DFT results

At the r2SCAN on HSE06 geometries level, an O interstitial in bixbyite indium oxide (space group Ia-3, no. 206) (charge +1, spin 1/2, about C1 symmetry, nucleus: In with 6 O at 2.08 to 2.26 Å, 2.18 Å from the atom with the most spin) (remark: the isotropic part lacks core polarization) shows a ¹¹⁵In isotropic hyperfine constant of -45.9 MHz and a ¹¹⁵In dipolar hyperfine coupling T (A∥ = A_iso + 2T) of -1.43 MHz. At the PBEsol on HSE06 geometries level, a Tc dopant on a Ga site in InGaZnO4 (IGZO) (space group P2/m, no. 10) (Ga and Zn ordered in rows, charge +2, spin 1, about Cs symmetry, nucleus: In with 6 O at 2.13 to 2.26 Å, 3.67 Å from the atom with the most spin, mean of 2 alike) (remark: the isotropic part lacks core polarization) shows a ¹¹⁵In isotropic hyperfine constant of 38.8 MHz and a ¹¹⁵In dipolar hyperfine coupling T (A∥ = A_iso + 2T) of 2.32 MHz.